Computed values

Task: estimate the LAK on r2SCAN geometries result for a hydroxyl's H at interstitial H (charge -1; with two electrons trapped on metals) in amorphous gallium-zinc oxide (1:1 Ga:Zn) (remark: such values missed their lab check, which had only other elements; a learned potential made the glass; some sites may ionize in a larger cell; most sites include a lasting rearrangement of the glass; most sites are probably less stable than at charge +1).
Answer: site-averaged ²H NMR quadrupolar coupling magnitude C_Q (8 sites) 0.237 MHz, minimum magnitude of the ²H quadrupolar coupling constant C_Q over 8 sites 0.172 MHz, ²H nuclear quadrupole coupling constant C_Q (absolute value, maximum over 8 sites) 0.285 MHz and site-to-site variation in the absolute ²H quadrupole coupling constant C_Q (1σ, 8 sites) 0.038 MHz

Q: What does HSE06 on r2SCAN geometries give for an H on metal at an O vacancy holding two H (charge 0) in amorphous In-Ga-Zn oxide (In:Ga:Zn = 1:3:6) (remark: such values missed their lab check, which had only other elements; a learned potential made the glass; some sites include a lasting rearrangement of the glass)?
A: The site-averaged ²H NMR quadrupolar coupling magnitude C_Q (8 sites) is 0.069 MHz, the minimum magnitude of the ²H quadrupolar coupling constant C_Q over 8 sites is 0.046 MHz, the ²H nuclear quadrupole coupling constant C_Q (absolute value, maximum over 8 sites) is 0.084 MHz and the site-to-site variation in the absolute ²H quadrupole coupling constant C_Q (1σ, 8 sites) is 0.011 MHz.

Task: estimate the LAK on r2SCAN geometries result for a hydroxyl's H at interstitial H (charge +1) in a-In–Ga–Zn–O with cation ratio In:Ga:Zn = 3:1:1 (remark: such values missed their lab check, which had only other elements; a learned potential made the glass; some sites include a lasting rearrangement of the glass).
Answer: site-averaged ²H NMR quadrupolar coupling magnitude C_Q (16 sites) 0.251 MHz, minimum magnitude of the ²H quadrupolar coupling constant C_Q over 16 sites 0.176 MHz, ²H nuclear quadrupole coupling constant C_Q (absolute value, maximum over 16 sites) 0.300 MHz and site-to-site variation in the absolute ²H quadrupole coupling constant C_Q (1σ, 16 sites) 0.038 MHz

Task: estimate the r2SCAN meta-GGA result for an H on metal at an O vacancy holding one H (charge +1) in non-crystalline InGaZnO4 formed by cooling at 3 kelvin per picosecond (remark: such values missed their lab check, which had only other elements; a learned potential made the glass; some sites include a lasting rearrangement of the glass).
Answer: site-averaged ²H NMR quadrupolar coupling magnitude C_Q (21 sites) 0.057 MHz, minimum magnitude of the ²H quadrupolar coupling constant C_Q over 21 sites 0.028 MHz, ²H nuclear quadrupole coupling constant C_Q (absolute value, maximum over 21 sites) 0.100 MHz, site-to-site variation in the absolute ²H quadrupole coupling constant C_Q (1σ, 21 sites) 0.018 MHz, size of the quadrupole coupling C_Q of ²H (mean over the 5 sites where it's bonded to 1 Ga and 1 Zn) 0.072 MHz and size of the quadrupole coupling C_Q of ²H (mean over the 3 sites where it's bonded to 2 In) 0.056 MHz

Task: estimate the LAK on r2SCAN geometries result for an H on metal at interstitial H (charge -1) in a-In–Ga–Zn–O with cation ratio In:Ga:Zn = 1:3:2 (remark: such values missed their lab check, which had only other elements; a learned potential made the glass; some sites aren't minima in HSE06; some sites include a lasting rearrangement of the glass; most sites probably have a lower form).
Answer: size of the quadrupole coupling C_Q of ²H (mean over the 8 sites where it's bonded to 1 In and 1 Zn) 0.055 MHz and size of the quadrupole coupling C_Q of ²H (mean over the 3 sites where it's bonded to 2 Zn) 0.071 MHz

Task: estimate the HSE06 on r2SCAN geometries result for an H on metal at an O vacancy holding one H (charge -1; with two electrons trapped on metals) in amorphous indium-gallium oxide (1:2 In:Ga) (remark: such values missed their lab check, which had only other elements; a learned potential made the glass; some sites may ionize in a larger cell; most sites are probably less stable than at charge +1).
Answer: site-averaged ²H NMR quadrupolar coupling magnitude C_Q (5 sites) 0.071 MHz, minimum magnitude of the ²H quadrupolar coupling constant C_Q over 5 sites 0.045 MHz, ²H nuclear quadrupole coupling constant C_Q (absolute value, maximum over 5 sites) 0.086 MHz and site-to-site variation in the absolute ²H quadrupole coupling constant C_Q (1σ, 5 sites) 0.020 MHz

Q: What does HSE06 on r2SCAN geometries give for an H on metal at an O vacancy holding two H (charge 0) in a-In–Ga–Zn–O with cation ratio In:Ga:Zn = 5:1:3 (remark: such values missed their lab check, which had only other elements; a learned potential made the glass; some sites include a lasting rearrangement of the glass)?
A: The site-averaged ²H NMR quadrupolar coupling magnitude C_Q (8 sites) is 0.052 MHz, the minimum magnitude of the ²H quadrupolar coupling constant C_Q over 8 sites is 0.035 MHz, the ²H nuclear quadrupole coupling constant C_Q (absolute value, maximum over 8 sites) is 0.060 MHz and the site-to-site variation in the absolute ²H quadrupole coupling constant C_Q (1σ, 8 sites) is 0.009 MHz.

Q: What does HSE06 on r2SCAN geometries give for an H on metal at an O vacancy holding one H (charge +1) in amorphous indium-zinc oxide (1:2 In:Zn) (remark: such values missed their lab check, which had only other elements; a learned potential made the glass; some sites include a lasting rearrangement of the glass)?
A: The site-averaged ²H NMR quadrupolar coupling magnitude C_Q (6 sites) is 0.044 MHz, the minimum magnitude of the ²H quadrupolar coupling constant C_Q over 6 sites is 0.030 MHz, the ²H nuclear quadrupole coupling constant C_Q (absolute value, maximum over 6 sites) is 0.056 MHz and the site-to-site variation in the absolute ²H quadrupole coupling constant C_Q (1σ, 6 sites) is 0.010 MHz.

Task: estimate the r2SCAN meta-GGA result for a hydroxyl's H at interstitial H (charge -1; with two electrons trapped on metals) in a-In–Ga–Zn–O with cation ratio In:Ga:Zn = 1:1:2 (remark: such values missed their lab check, which had only other elements; a learned potential made the glass; some sites may ionize in a larger cell; some sites aren't minima in HSE06; most sites include a lasting rearrangement of the glass; most sites are probably less stable than at charge +1).
Answer: site-averaged ²H NMR quadrupolar coupling magnitude C_Q (21 sites) 0.247 MHz, minimum magnitude of the ²H quadrupolar coupling constant C_Q over 21 sites 0.128 MHz, ²H nuclear quadrupole coupling constant C_Q (absolute value, maximum over 21 sites) 0.303 MHz, site-to-site variation in the absolute ²H quadrupole coupling constant C_Q (1σ, 21 sites) 0.049 MHz, size of the quadrupole coupling C_Q of ²H (mean over the 4 sites where its O is bonded to 1 In, 1 Ga and 1 Zn) 0.216 MHz and avg. absolute ²H QCC (C_Q, 9 sites, attached O bonded to 1 In + 2 Zn) 0.252 MHz

Q: What does LAK on r2SCAN geometries give for an H on metal at an O vacancy holding one H (charge +1) in a-In–Ga–Zn–O with cation ratio In:Ga:Zn = 3:1:2 (remark: such values missed their lab check, which had only other elements; a learned potential made the glass; some sites aren't minima in HSE06; some sites include a lasting rearrangement of the glass)?
A: The size of the quadrupole coupling C_Q of ²H (mean over the 7 sites where it's bonded to 1 In and 1 Zn) is 0.050 MHz.

Task: estimate the r2SCAN meta-GGA result for a hydroxyl's H at interstitial H (charge +1) in amorphous indium-zinc oxide (1:1 In:Zn) (remark: such values missed their lab check, which had only other elements; a learned potential made the glass; some sites aren't minima in HSE06; most sites include a lasting rearrangement of the glass).
Answer: avg. absolute ²H QCC (C_Q, 3 sites, attached O bonded to 1 In + 2 Zn) 0.254 MHz and size of the quadrupole coupling C_Q of ²H (mean over the 3 sites where its O is bonded to 3 Zn) 0.192 MHz

Task: estimate the r2SCAN meta-GGA result for an H on metal at an O vacancy holding two H (charge +2) in non-crystalline In2O3 (remark: such values missed their lab check, which had only other elements; a learned potential made the glass).
Answer: site-averaged ²H NMR quadrupolar coupling magnitude C_Q (4 sites) 0.045 MHz, minimum magnitude of the ²H quadrupolar coupling constant C_Q over 4 sites 0.033 MHz, ²H nuclear quadrupole coupling constant C_Q (absolute value, maximum over 4 sites) 0.052 MHz and site-to-site variation in the absolute ²H quadrupole coupling constant C_Q (1σ, 4 sites) 0.009 MHz

Q: What does HSE06 on r2SCAN geometries give for an H on metal at an O vacancy holding one H (charge +1) in amorphous indium-zinc oxide (1:3 In:Zn) (remark: such values missed their lab check, which had only other elements; a learned potential made the glass; some sites aren't minima in HSE06; some sites include a lasting rearrangement of the glass)?
A: The site-averaged ²H NMR quadrupolar coupling magnitude C_Q (12 sites) is 0.057 MHz, the minimum magnitude of the ²H quadrupolar coupling constant C_Q over 12 sites is 0.037 MHz, the ²H nuclear quadrupole coupling constant C_Q (absolute value, maximum over 12 sites) is 0.093 MHz, the site-to-site variation in the absolute ²H quadrupole coupling constant C_Q (1σ, 12 sites) is 0.016 MHz, the size of the quadrupole coupling C_Q of ²H (mean over the 6 sites where it's bonded to 1 In and 1 Zn) is 0.060 MHz and the size of the quadrupole coupling C_Q of ²H (mean over the 6 sites where it's bonded to 2 Zn) is 0.055 MHz.

Task: estimate the HSE06 on r2SCAN geometries result for a hydroxyl's H at an O vacancy holding two H (charge +2) in amorphous In-Ga-Zn oxide (In:Ga:Zn = 10:1:1) (remark: such values missed their lab check, which had only other elements; a learned potential made the glass).
Answer: site-averaged ²H NMR quadrupolar coupling magnitude C_Q (4 sites) 0.233 MHz, minimum magnitude of the ²H quadrupolar coupling constant C_Q over 4 sites 0.126 MHz, ²H nuclear quadrupole coupling constant C_Q (absolute value, maximum over 4 sites) 0.303 MHz and site-to-site variation in the absolute ²H quadrupole coupling constant C_Q (1σ, 4 sites) 0.084 MHz

Q: What does r2SCAN meta-GGA give for a hydroxyl's H at interstitial H (charge +1) in a-In–Ga–Zn–O with cation ratio In:Ga:Zn = 4:2:3 (remark: such values missed their lab check, which had only other elements; a learned potential made the glass; some sites aren't minima in HSE06; some sites include a lasting rearrangement of the glass)?
A: The site-averaged ²H NMR quadrupolar coupling magnitude C_Q (23 sites) is 0.228 MHz, the minimum magnitude of the ²H quadrupolar coupling constant C_Q over 23 sites is 0.135 MHz, the ²H nuclear quadrupole coupling constant C_Q (absolute value, maximum over 23 sites) is 0.300 MHz, the site-to-site variation in the absolute ²H quadrupole coupling constant C_Q (1σ, 23 sites) is 0.049 MHz, the avg. absolute ²H QCC (C_Q, 6 sites, attached O bonded to 2 In + 1 Zn) is 0.207 MHz and the size of the quadrupole coupling C_Q of ²H (mean over the 3 sites where its O is bonded to 3 In) is 0.253 MHz.

Q: What does LAK on r2SCAN geometries give for an H on metal at an O vacancy holding two H (charge 0) in a-In–Ga–Zn–O with cation ratio In:Ga:Zn = 1:2:1 (remark: such values missed their lab check, which had only other elements; a learned potential made the glass; some sites include a lasting rearrangement of the glass)?
A: The site-averaged ²H NMR quadrupolar coupling magnitude C_Q (8 sites) is 0.060 MHz, the minimum magnitude of the ²H quadrupolar coupling constant C_Q over 8 sites is 0.042 MHz, the ²H nuclear quadrupole coupling constant C_Q (absolute value, maximum over 8 sites) is 0.082 MHz and the site-to-site variation in the absolute ²H quadrupole coupling constant C_Q (1σ, 8 sites) is 0.014 MHz.

Q: What does HSE06 on r2SCAN geometries give for an H on metal at an O vacancy holding two H (charge 0) in amorphous indium-gallium oxide (1:5 In:Ga) (remark: such values missed their lab check, which had only other elements; a learned potential made the glass)?
A: The site-averaged ²H NMR quadrupolar coupling magnitude C_Q (4 sites) is 0.082 MHz, the minimum magnitude of the ²H quadrupolar coupling constant C_Q over 4 sites is 0.065 MHz, the ²H nuclear quadrupole coupling constant C_Q (absolute value, maximum over 4 sites) is 0.095 MHz and the site-to-site variation in the absolute ²H quadrupole coupling constant C_Q (1σ, 4 sites) is 0.013 MHz.

Task: estimate the HSE06 on r2SCAN geometries result for a hydroxyl's H at interstitial H (charge +1) in a-In–Ga–Zn–O with cation ratio In:Ga:Zn = 1:1:4 (remark: such values missed their lab check, which had only other elements; a learned potential made the glass; some sites include a lasting rearrangement of the glass).
Answer: size of the quadrupole coupling C_Q of ²H (mean over the 3 sites where its O is bonded to 3 Zn) 0.220 MHz

Task: estimate the HSE06 on r2SCAN geometries result for an H on metal at an O vacancy holding one H (charge -1; with two electrons trapped on metals) in amorphous gallium-zinc oxide (5:1 Ga:Zn) (remark: such values missed their lab check, which had only other elements; a learned potential made the glass; most sites are probably less stable than at charge +1).
Answer: site-averaged ²H NMR quadrupolar coupling magnitude C_Q (6 sites) 0.095 MHz, minimum magnitude of the ²H quadrupolar coupling constant C_Q over 6 sites 0.067 MHz, ²H nuclear quadrupole coupling constant C_Q (absolute value, maximum over 6 sites) 0.111 MHz and site-to-site variation in the absolute ²H quadrupole coupling constant C_Q (1σ, 6 sites) 0.018 MHz

Q: What does HSE06 on r2SCAN geometries give for a hydroxyl's H at interstitial H (charge +1) in amorphous indium-gallium oxide (2:1 In:Ga) (remark: such values missed their lab check, which had only other elements; a learned potential made the glass; some sites include a lasting rearrangement of the glass)?
A: The site-averaged ²H NMR quadrupolar coupling magnitude C_Q (8 sites) is 0.215 MHz, the minimum magnitude of the ²H quadrupolar coupling constant C_Q over 8 sites is 0.156 MHz, the ²H nuclear quadrupole coupling constant C_Q (absolute value, maximum over 8 sites) is 0.276 MHz, the site-to-site variation in the absolute ²H quadrupole coupling constant C_Q (1σ, 8 sites) is 0.045 MHz, the size of the quadrupole coupling C_Q of ²H (mean over the 3 sites where its O is bonded to 3 In) is 0.216 MHz and the avg. absolute ²H QCC (C_Q, 3 sites, attached O bonded to 1 In + 2 Ga) is 0.212 MHz.

Task: estimate the r2SCAN meta-GGA result for a hydroxyl's H at interstitial H (charge +1) in amorphous In-Ga-Zn oxide (In:Ga:Zn = 2:1:2) (remark: such values missed their lab check, which had only other elements; a learned potential made the glass; some sites aren't minima in HSE06; some sites include a lasting rearrangement of the glass).
Answer: site-averaged ²H NMR quadrupolar coupling magnitude C_Q (14 sites) 0.229 MHz, minimum magnitude of the ²H quadrupolar coupling constant C_Q over 14 sites 0.149 MHz, ²H nuclear quadrupole coupling constant C_Q (absolute value, maximum over 14 sites) 0.299 MHz, site-to-site variation in the absolute ²H quadrupole coupling constant C_Q (1σ, 14 sites) 0.040 MHz, avg. absolute ²H QCC (C_Q, 3 sites, attached O bonded to 2 In + 1 Zn) 0.205 MHz and avg. absolute ²H QCC (C_Q, 3 sites, attached O bonded to 1 In + 1 Zn) 0.231 MHz

Q: What does r2SCAN meta-GGA give for an H on metal at an O vacancy holding two H (charge 0) in amorphous In-Zn oxide (In:Zn = 2:1) (remark: such values missed their lab check, which had only other elements; a learned potential made the glass; some sites aren't minima in HSE06)?
A: The site-averaged ²H NMR quadrupolar coupling magnitude C_Q (4 sites) is 0.057 MHz, the minimum magnitude of the ²H quadrupolar coupling constant C_Q over 4 sites is 0.046 MHz, the ²H nuclear quadrupole coupling constant C_Q (absolute value, maximum over 4 sites) is 0.076 MHz and the site-to-site variation in the absolute ²H quadrupole coupling constant C_Q (1σ, 4 sites) is 0.014 MHz.

Q: What does r2SCAN meta-GGA give for a hydroxyl's H at interstitial H (charge -1; with two electrons trapped on metals) in a-In–Ga–Zn–O with cation ratio In:Ga:Zn = 5:1:6 (remark: such values missed their lab check, which had only other elements; a learned potential made the glass; most sites may ionize in a larger cell; some sites aren't minima in HSE06; most sites include a lasting rearrangement of the glass; most sites are probably less stable than at charge +1)?
A: The site-averaged ²H NMR quadrupolar coupling magnitude C_Q (16 sites) is 0.241 MHz, the minimum magnitude of the ²H quadrupolar coupling constant C_Q over 16 sites is 0.153 MHz, the ²H nuclear quadrupole coupling constant C_Q (absolute value, maximum over 16 sites) is 0.291 MHz, the site-to-site variation in the absolute ²H quadrupole coupling constant C_Q (1σ, 16 sites) is 0.042 MHz, the avg. absolute ²H QCC (C_Q, 4 sites, attached O bonded to 2 In + 1 Zn) is 0.248 MHz and the avg. absolute ²H QCC (C_Q, 5 sites, attached O bonded to 1 In + 1 Zn) is 0.236 MHz.

Task: estimate the LAK on r2SCAN geometries result for an H on metal at interstitial H (charge -1) in non-crystalline Ga2O3 (remark: such values missed their lab check, which had only other elements; a learned potential made the glass; some sites aren't minima in HSE06; some sites include a lasting rearrangement of the glass; most sites probably have a lower form).
Answer: site-averaged ²H NMR quadrupolar coupling magnitude C_Q (16 sites) 0.080 MHz, minimum magnitude of the ²H quadrupolar coupling constant C_Q over 16 sites 0.045 MHz, ²H nuclear quadrupole coupling constant C_Q (absolute value, maximum over 16 sites) 0.109 MHz, site-to-site variation in the absolute ²H quadrupole coupling constant C_Q (1σ, 16 sites) 0.017 MHz, size of the quadrupole coupling C_Q of ²H (mean over the 9 sites where it's bonded to 1 Ga) 0.082 MHz and size of the quadrupole coupling C_Q of ²H (mean over the 7 sites where it's bonded to 2 Ga) 0.078 MHz

Task: estimate the LAK on r2SCAN geometries result for an H on metal at an O vacancy holding one H (charge +1) in a-In–Ga–Zn–O with cation ratio In:Ga:Zn = 2:3:1 (remark: such values missed their lab check, which had only other elements; a learned potential made the glass; some sites include a lasting rearrangement of the glass).
Answer: site-averaged ²H NMR quadrupolar coupling magnitude C_Q (6 sites) 0.081 MHz, minimum magnitude of the ²H quadrupolar coupling constant C_Q over 6 sites 0.064 MHz, ²H nuclear quadrupole coupling constant C_Q (absolute value, maximum over 6 sites) 0.103 MHz and site-to-site variation in the absolute ²H quadrupole coupling constant C_Q (1σ, 6 sites) 0.016 MHz

Task: estimate the r2SCAN meta-GGA result for an H on metal at interstitial H (charge -1) in a-In–Ga–Zn–O with cation ratio In:Ga:Zn = 4:1:1 (remark: such values missed their lab check, which had only other elements; a learned potential made the glass; some sites aren't minima in HSE06; some sites include a lasting rearrangement of the glass; most sites probably have a lower form).
Answer: size of the quadrupole coupling C_Q of ²H (mean over the 4 sites where it's bonded to 1 In and 1 Zn) 0.060 MHz

Q: What does LAK on r2SCAN geometries give for an H on metal at an O vacancy holding one H (charge -1; with two electrons trapped on metals) in amorphous gallium-zinc oxide (2:1 Ga:Zn) (remark: such values missed their lab check, which had only other elements; a learned potential made the glass; some sites include a lasting rearrangement of the glass; most sites are probably less stable than at charge +1)?
A: The site-averaged ²H NMR quadrupolar coupling magnitude C_Q (6 sites) is 0.071 MHz, the minimum magnitude of the ²H quadrupolar coupling constant C_Q over 6 sites is 0.051 MHz, the ²H nuclear quadrupole coupling constant C_Q (absolute value, maximum over 6 sites) is 0.095 MHz and the site-to-site variation in the absolute ²H quadrupole coupling constant C_Q (1σ, 6 sites) is 0.017 MHz.

Task: estimate the LAK on r2SCAN geometries result for an H on metal at an O vacancy holding one H (charge -1; with two electrons trapped on metals) in amorphous Ga-Zn oxide (Ga:Zn = 1:5) (remark: such values missed their lab check, which had only other elements; a learned potential made the glass; some sites may ionize in a larger cell; most sites are probably less stable than at charge +1).
Answer: site-averaged ²H NMR quadrupolar coupling magnitude C_Q (6 sites) 0.059 MHz, minimum magnitude of the ²H quadrupolar coupling constant C_Q over 6 sites 0.039 MHz, ²H nuclear quadrupole coupling constant C_Q (absolute value, maximum over 6 sites) 0.099 MHz and site-to-site variation in the absolute ²H quadrupole coupling constant C_Q (1σ, 6 sites) 0.023 MHz